Calculated properties

1. clean W(110) vs. a-Si3N4 bearing 4.3 NH2/nm² and 4.3 NH/nm², initial uptake of (cyclopentadienyl)trimethoxohafnium after the inhibitor acetylacetone (enol) (100 Pa; a layer with a one-molecule gap in each cell wherever it stays), gas-phase precursor at a pressure of 10 Pa: transition-state theory on rev-vdW-DF2//r2SCAN+rVV10 (no better than guessing on published processes) (remark: this method missed its lab check on sticking probabilities; first steps on ideal surfaces, not a film's selectivity; one patch of a glass that a learned potential made; the slab has a lower form; this approach missed its lab check on selectivity; uptake on W(110) is rough) log10 of the uptake selectivity for W(110) over Si3N4 (ratio of rates) at 150 °C 5.4, log10 of the uptake selectivity for W(110) over Si3N4 (ratio of rates) at 250 °C 4.3, log10 of the uptake selectivity for W(110) over Si3N4 (ratio of rates) at 350 °C 3.3